Computed values

Compound; Symmetry; System; Method; Remark; Surface energy γ [J/m2]
Ti2Ge; I4/mcm; (111) surface; r2SCAN; -; 2.08
Na3Fe5O9; C2/c; (010) surface; r2SCAN+rVV10; -; 0.77
Ca4Nb2O9; P21/c; (100) surface; r2SCAN; -; 1.13
orthorhombic CdHg₂Te₂Se; Imm2; (010) face; r2SCAN+rVV10; -; 0.25
orthorhombic HgCu₂SiTe₂Se₂; Fmm2; (113) face; r2SCAN+rVV10; -; 0.48
BiNb3O9; P21/m; (10-2) surface; r2SCAN; -; 0.71
orthorhombic InBiBa₂S₅; Cmc2₁; (010) face; r2SCAN; -; 0.48
rhombohedral magnesium zirconate (MgZrO₃); R3c; (011̄2) face; r2SCAN; may be polar; 1.89
δ-MoN; P63mc; (10-10) surface; r2SCAN; -; 2.30
Hf3Si2; P4/mbm; (221) surface; r2SCAN; -; 2.24
Zn3P2S8; P-4n2; (111) surface; r2SCAN; -; 0.30
orthorhombic Ga₆Co₅Fe; Immm; (112) face; r2SCAN; -; 1.74
hexagonal Ga₃IrMg₂; P6₃/mmc; (101̄2) face; r2SCAN; -; 1.05
cubic Cu₃Y₃Sb₄; I4̄3d; (321) face; r2SCAN+rVV10; may be polar; 1.33
monoclinic Sc₅S₇; C2/m; (101) face; r2SCAN+rVV10; -; 0.81
MnNi5; Cmmm; (001) surface; r2SCAN; -; 2.50